First-principles data

* KNbO3(001) thin-film capacitor (polar tetragonal P4mm phase) with Ru-terminated RuAl(001) electrodes at zero bias (short circuit), 16 cation planes thick, ending in NbO2 below and KO above, CsCl-type RuAl strained to fit the film, abrupt single-domain model, polarized away from the top interface: HSE06 band edges on the r²SCAN+rVV10 line-up (remark: this method missed its lab check; the electrode is strained by up to 5.8%; sensitive to the k-mesh; carriers spilled into the film in r2SCAN+rVV10, so barriers and fields reflect a pinned band edge, not the interface) electron barrier (interface that the polarization points away from) 0.36 eV, electron barrier (interface that the polarization points toward) -0.16 eV, hole barrier (interface that the polarization points away from) 2.55 eV, hole barrier (interface that the polarization points toward) 3.07 eV
* a-In-Zn-O (cation ratio In:Zn = 2:1), O atom (bonded to 4 In; 3.00 Å from the defect) at an O vacancy (charge 0; the missing O was bonded to 3 In and 1 Zn; nearest metals In at 1.2 Å, In at 2.2 Å, In at 2.4 Å, Zn at 2.6 Å and In at 3.6 Å): r2SCAN (remark: such values missed their lab check; a learned potential made the glass; it may ionize in a larger cell) quadrupole coupling C_Q of ¹⁷O -2.05 MHz, field-gradient asymmetry η 0.40
* second transition-state structure of Si-N bond rupture in aqueous Si(NHSiH3)(NH2)2-NHSiH3 (Si₃N₄ cluster) by OH⁻ plus N(CH3)4⁺, 3 further explicit waters, etchant at 1 mol/L, its parts already together, associative path; at this point: H transfer: B3LYP-D4/C-PCM Si-N distance (bond to the leaving group) 1.759 Å, magnitude of the imaginary frequency 951 cm-1
* amorphous mixed oxide of indium, gallium and zinc in the atomic proportions 2:1:3, O atom (bonded to 1 In and 3 Zn; 2.79 Å from the defect) at interstitial H (charge -1; as H on metal; nearest metals Zn at 1.7 Å, Zn at 1.9 Å, Zn at 2.5 Å, Zn at 2.8 Å and Zn at 3.1 Å): r2SCAN (remark: such values missed their lab check; a learned potential made the glass; usually not the lowest form at this charge; includes a lasting rearrangement of the glass) quadrupole coupling C_Q of ¹⁷O 3.17 MHz, field-gradient asymmetry η 0.43
* amorphous mixed oxide of indium, gallium and zinc in the atomic proportions 5:1:3, O atom (bonded to 3 In; 3.60 Å from the defect) at an O vacancy (charge 0; the missing O was bonded to 2 In, 1 Ga and 1 Zn; nearest metals In at 1.7 Å, In at 1.9 Å, Zn at 2.6 Å, Ga at 3.2 Å and Ga at 3.3 Å): LAK on r²SCAN geometries (remark: such values missed their lab check; a learned potential made the glass) quadrupole coupling C_Q of ¹⁷O 4.73 MHz
* an extra S atom in amorphous W2N, in one cell, at the most stable site, with nearby atoms W 2.35, W 2.37, W 2.47, W 2.49, W 2.53, N 2.62, N 2.66 Å away, without zero-point energy: PBEsol on rescaled r²SCAN geometries (remark: not checked against measurements; a site's energy may be too low, if the glass itself settled; a cell of the glass isn't fully settled; a most stable site has a host atom moved to another place, and a lower one may have been missed; a learned potential made the glass) solution energy at the most stable site (per atom, from triplet S2 gas) -2.07 eV
* C (Fd-3m), Hf on C's site, charge +1, spin 1/2, about Cs symmetry, nucleus: C with 3 C at 1.46 to 1.53 Å and 1 Hf at 1.89 Å, with the most spin, mean of 2 alike: r²SCAN on HSE06 geometries (remark: in a test radical the isotropic part was over 25% off the all-electron value) isotropic ¹³C hyperfine coupling a 42.3 MHz, axial ¹³C hyperfine coupling b (A∥ = a + 2b) 30.1 MHz
* SiH4 adsorbed on Rh(211) precovered with 1.7 acac per nm², 1.78 nm² cell, acac: acetylacetonate: rev-vdW-DF2 (remark: an adsorbed state may be short-lived; only a state on top of the layer, and a chemisorbed one may have been missed; it may split as it lands) net Bader charge on the adsorbate 0.01 e, work function change on adsorption 0.13 eV, highest harmonic wavenumber of the adsorbate 2217 cm-1
* SiH3Cl(ads) → SiH3(ads) + Cl(ads) on Si-terminated NbSi2(10-12), CH3O-precovered at 7.8 nm⁻², slab cell with a surface area of 1.53 nm²: harmonic transition-state theory on rev-vdW-DF2 (remark: this method missed its lab check on clean surfaces' barriers; the surface itself rearranges; the layer rearranges into a higher form than its reference, and a lower one may exist; the saddle has no imaginary mode on a rigid slab; the barrier may be too low, as DFT didn't follow the whole path) log10 of the backward rate constant in s⁻¹ (300 °C, per site at unit coverages) 0.1
* wurtzite zinc(II) oxide, Zn monovacancy adjacent to a substitutional N impurity at the O site, charge -2, Cs symmetry, local vibrational mode: the 2nd highest of 3, mainly a stretch of Zn-N: RPBE at r²SCAN's lattice (remark: its lab check passed, but had no case like this) harmonic wavenumber 641 cm-1
* OH/4H-SiC(0001) (1 OH on every top-layer Si), C atom (bonded to 3 H and C; one of 2 alike) of intact adsorbed AlMe2(OiPr), surface coverage 1.02 nm⁻²: PBEsol ΔSCF on r²SCAN+rVV10 geometries (remark: its lab check passed, but had no case like this; an idealized termination) core-level C 1s binding energy (from the vacuum level of the adsorbate-free surface, calibrated to one measured line) 289.46 eV, core-level C 1s binding-energy shift (relative to the substrate's own line) 1.59 eV
* 2H-MoS2 (P63/mmc), C on S's site next to Re on Mo's site, 2H polytype, at the measured lattice, charge -1, atom: C with 1 Re at 1.97 Å and 2 Mo at 2.05 Å, part of the defect: r²SCAN ΔSCF (remark: such values missed their lab check) core-level C 1s binding-energy shift (relative to C on S's site at charge -2) 0.70 eV, initial-state part of the C 1s shift (relative to C on S's site at charge -2) 0.67 eV, final-state (screening) part of the C 1s shift (relative to C on S's site at charge -2) 0.03 eV